Simulation summary

Q: What does PBE+D3(BJ) give for Bi₅SbTe₆ in P3m1, #156?
A: The lattice constant a is 4.398 Å and the lattice constant c is 23.73 Å.

Task: estimate the PBE+D3(BJ) result for TaNbS₂Te₂ in P6̄m2, #187.
Answer: lattice constant a 3.448 Å and lattice constant c 12.31 Å